Calculated properties

| Compound | Space group | Case | Method | Remark | Result |
|---|---|---|---|---|---|
| gas-phase dissociative ionization e⁻ + AlMe2(CH2Ph) → AlMe2⁺ + CH2Ph + 2 e⁻ | - | - | CCSD(T)//ωB97X-D3(BJ) | not checked against measurements | thermodynamic threshold (T = 0 K) 9.27 eV |
| 4H-SiC | P63mc | Al on Si's site next to Si on C's site, 4H polytype, charge 0, spin 1/2, on the quasi-cubic site of C and the quasi-cubic site of Si, about C3v symmetry, nucleus: C with 4 Si at 1.87 to 1.89 Å, 5.86 Å from the atom with the most spin, mean of 6 alike | r2SCAN on HSE06 geometries | - | net spin within the atom's Voronoi cell 0.005 electrons |
| bare Mo(110) surface | - | gain peak (mostly the symmetric C-H stretch of CH3 bonded to Si) in the infrared difference spectrum (after less before, reacting groups only, field normal to the surface, 20 cm-1 line width) of the step SiHMe3 → SiMe3* + H*, simulation cell of 1.1 nm² | r2SCAN+rVV10 | such values missed their lab check in r2SCAN+rVV10; the product may have lower forms | harmonic vibrational frequency 2994 cm⁻¹ |
| α-GeTe | - | nitrogen substituting for tellurium (NTe) | r2SCAN+rVV10 | - | QTAIM charge of the N atom with the defect in the -3 charge state -1.55 e |
| Zn-substituted wurtzite BeO (8.33% cation-site substitution) | - | fully relaxed, single Be44Zn4O48 SQS | HSE06 on r2SCAN+rVV10 geometries | this method missed its lab check | computed Eg (counting any defect levels) 7.80 eV |
| oxidative attack of H2O2 on the In–P bond of the In(OH)2(H2O)–PH2 cluster model of InP in water | - | microsolvated with 1 extra H2O, 1 mol·L⁻¹ etchant, oxidation in several steps | PBE0-D3(BJ)/SMD//B3LYP-D4 | this method missed its lab check; includes the metal's uptake of water; the metal may hold too few waters | Gibbs free energy change at 25 °C on going from the separated reactants to transition state 4 (breaking of the In-P bond) -261.8 kJ/mol; G(product complex) − G(separated reactants) at 25 °C -291.9 kJ/mol |
| clean NiAl(110) | - | ordered monolayer of the phosphonic acid C6H2F5O3P (R-PO(OH)2 → RPO3H* + ½ H2, R = pentafluorophenyl), 4.33 molecules/nm², 2 per cell | rev-vdW-DF2 | not checked against measurements | average reaction energy per adsorbate (uncoated surface and gas as reference, negative = favourable) -2.43 eV; monolayer formation energy per unit area from the uncoated surface and the gas (negative if favourable) -10.5 eV/nm²; surface work function prior to functionalisation 4.90 eV |
| Ta2AlC | P63/mmc | vacancy-mediated vanadium diffusion, on the Al sublattice, in a pair with one Al vacancy | r2SCAN | not checked against measurements | Eb(solute–vacancy), with Eb > 0 for attraction -0.05 eV |
| PbZrO3 | Pbam | interstitial Li, with the pure elements as reservoirs | HSE06 | a lower state may be missing; not checked against measurements | E_form (EF at midgap) -1.46 eV; preferred defect charge q with the electron chemical potential at mid-gap 1 e; formation energy at the VBM for charge state +1 -3.42 eV |
| orthorhombic Hf0.5Zr0.5O2(100) on amorphous SiO2 | - | O vacancy with added 2 H (charge -2; 0.1 Å into the amorphous SiO2 from the interface; nearest its centre are Si at 1.0 Å, H at 1.4 Å and H at 1.5 Å) in a stack | PBEsol on HSE06 geometries | atoms' shifts narrowly missed their lab check; one small model of the interface; the alloy is an ordered stand-in | defect-induced Si 2p BE shift in the initial-state approximation (one atom, 1.0 Å from the defect center) -1.49 eV; defect-induced O 1s BE shift in the initial-state approximation (one atom, 2.1 Å from the defect center) -1.31 eV; defect-induced Hf 4f BE shift in the initial-state approximation (one atom, 2.1 Å from the defect center) -0.73 eV; defect-induced O 1s BE shift in the initial-state approximation (one atom, 2.3 Å from the defect center) -0.44 eV; defect-induced Zr 3d BE shift in the initial-state approximation (one atom, 2.4 Å from the defect center) -1.57 eV; defect-induced O 1s BE shift in the initial-state approximation (one atom, 2.6 Å from the defect center) -0.81 eV |
| gas-phase ligand exchange between ZrHF3 and SiH4 to form ZrH2F2 and SiH3F | - | - | PW6B95-D3(BJ)//ωB97X-D3(BJ) | not checked against measurements | ΔHr(T = 298 K) 109.3 kJ/mol |
| monoclinic HfO2 | P21/c | C on O's site next to Sn on Hf's site, on the O site with 3 Hf neighbours at a mean 2.08 Å, net spin 0 μB at charge +2 and 1 μB at charge +1, in a metastable form at charge +2 | HISS | a lower electronic state was found; one charge is never the lowest (negative U); the host also self-traps holes; such values missed their lab check | vertical emission energy for radiative capture of a hole by the defect in charge state +1 1.41 eV; vertical photoionization energy for hole emission from charge state +2 4.21 eV |